[HSE12] Sc4RhCo2Hg (R-3m, rhombohedral): density of states within about 0.2 eV of the Fermi level = 0.280 states/eV per atom, spin polarisation near the Fermi level = 23.36 %, largest spin moment on one atom = 1.869 μB
[DFT (r2SCAN)] CaCoNiSn2 (I-4m2, tetragonal): density of states within about 0.2 eV of the Fermi level = 0.500 states/eV per atom, spin polarisation near the Fermi level = 3.42 %, shear modulus (Hill average) = 24.81 GPa, Young's modulus (Hill average) = 66.99 GPa, elastic constant C11 = 124.7 GPa, elastic constant C12 = 33.82 GPa
[OFR2] PdSn3 (Pmmn) (remark: doubtful: the k-mesh, or the interpolation on it, may be too coarse): density of states within about 0.2 eV of the Fermi level = 0.472 states/eV per atom